Computed values

- CH₃NH₂ on η2-CuAl(001), Al/Cu termination, axes chosen so that b < c < a: rev-vdW-DF2 (remark: this method missed its lab check on binding energies) harmonic-oscillator adsorption free energy at 10 Pa, 200 °C -0.10 eV, harmonic-oscillator adsorption free energy at 10 Pa, 300 °C 0.14 eV, harmonic-oscillator adsorption free energy at 10 Pa, 400 °C 0.38 eV
- SiFI3 adsorbed on Si-terminated HfSi(210) (axes b < c < a): optB88-vdW//rev-vdW-DF2 (remark: the same calculation in rev-vdW-DF2 missed its lab check on binding energies; an adsorbate has partly split; some starts fell apart, so it may be short-lived) harmonic-oscillator adsorption free energy at 10 Pa, 200 °C -1.62 eV, harmonic-oscillator adsorption free energy at 10 Pa, 300 °C -1.36 eV, harmonic-oscillator adsorption free energy at 10 Pa, 400 °C -1.12 eV
- CH₃CH(CH₃)CH₃ adsorbed on the Al/Ru termination of RuAl(110): r2SCAN+rVV10//rev-vdW-DF2 (remark: the same calculation in rev-vdW-DF2 missed its lab check on binding energies; the slab's lower magnetic state isn't used) harmonic-oscillator adsorption free energy at 10 Pa, 200 °C 0.46 eV, harmonic-oscillator adsorption free energy at 10 Pa, 300 °C 0.68 eV, harmonic-oscillator adsorption free energy at 10 Pa, 400 °C 0.91 eV
- NiCp(NO) adsorbed on Al-terminated NiAl(100): optB88-vdW//rev-vdW-DF2 (remark: the same calculation in rev-vdW-DF2 missed its lab check on binding energies; an adsorbate's ring lies on the surface, and has nearly left its metal) harmonic-oscillator adsorption free energy at 10 Pa, 200 °C -2.73 eV, harmonic-oscillator adsorption free energy at 10 Pa, 300 °C -2.44 eV, harmonic-oscillator adsorption free energy at 10 Pa, 400 °C -2.15 eV
- HfF₃ adsorbed on the Hf/N termination of HfN(100): optB88-vdW//rev-vdW-DF2 (remark: the same calculation in rev-vdW-DF2 missed its lab check on binding energies) harmonic-oscillator adsorption free energy at 10 Pa, 200 °C -2.38 eV, harmonic-oscillator adsorption free energy at 10 Pa, 300 °C -2.10 eV, harmonic-oscillator adsorption free energy at 10 Pa, 400 °C -1.83 eV
- CH3N(CH3)CHCH2 adsorbed on Al-terminated Ni2Al3(10-11): rev-vdW-DF2 (remark: this method missed its lab check on binding energies) harmonic-oscillator adsorption free energy at 10 Pa, 200 °C -0.74 eV, harmonic-oscillator adsorption free energy at 10 Pa, 300 °C -0.44 eV, harmonic-oscillator adsorption free energy at 10 Pa, 400 °C -0.13 eV
- adsorbed cyclic CH(SiI₃)CHCHCHCH on the CoSi₂(110) surface exposing both Co and Si: optB88-vdW//rev-vdW-DF2 (remark: the same calculation in rev-vdW-DF2 missed its lab check on binding energies) harmonic-oscillator adsorption free energy at 10 Pa, 200 °C -0.07 eV, harmonic-oscillator adsorption free energy at 10 Pa, 300 °C 0.27 eV, harmonic-oscillator adsorption free energy at 10 Pa, 400 °C 0.61 eV
- SiCl₃CH₃ adsorbed on the Si/Ti termination of Ti₅Si₃(0001): rev-vdW-DF2 (remark: this method missed its lab check on binding energies; the program warned about an electronic state) harmonic-oscillator adsorption free energy at 10 Pa, 200 °C 0.26 eV, harmonic-oscillator adsorption free energy at 10 Pa, 300 °C 0.51 eV, harmonic-oscillator adsorption free energy at 10 Pa, 400 °C 0.76 eV
- CH₃Br adsorbed on the W (110) facet: rev-vdW-DF2 (remark: this method missed its lab check on binding energies) harmonic-oscillator adsorption free energy at 10 Pa, 200 °C 0.26 eV, harmonic-oscillator adsorption free energy at 10 Pa, 300 °C 0.48 eV, harmonic-oscillator adsorption free energy at 10 Pa, 400 °C 0.70 eV
- Ir(cod)Cp adsorbed on Ir(211), cod: 1,5-cyclooctadiene: optB88-vdW//rev-vdW-DF2 (remark: the same calculation in rev-vdW-DF2 missed its lab check on binding energies; an adsorbate's ring lies on the surface, and has nearly left its metal) harmonic-oscillator adsorption free energy at 10 Pa, 200 °C -2.47 eV, harmonic-oscillator adsorption free energy at 10 Pa, 300 °C -2.16 eV, harmonic-oscillator adsorption free energy at 10 Pa, 400 °C -1.85 eV
- F_ad on Pt(111): r2SCAN+rVV10//rev-vdW-DF2 (remark: the same calculation in rev-vdW-DF2 missed its lab check on binding energies) harmonic-oscillator adsorption free energy at 10 Pa, 200 °C -2.04 eV, harmonic-oscillator adsorption free energy at 10 Pa, 300 °C -1.84 eV, harmonic-oscillator adsorption free energy at 10 Pa, 400 °C -1.64 eV
- adsorbed CH₃CH₂CH₂N(CH₃)CH₃ on θ-CuAl₂(101) with mixed Al/Cu termination: optB88-vdW//rev-vdW-DF2 (remark: the same calculation in rev-vdW-DF2 missed its lab check on binding energies) harmonic-oscillator adsorption free energy at 10 Pa, 200 °C 0.12 eV, harmonic-oscillator adsorption free energy at 10 Pa, 300 °C 0.39 eV, harmonic-oscillator adsorption free energy at 10 Pa, 400 °C 0.65 eV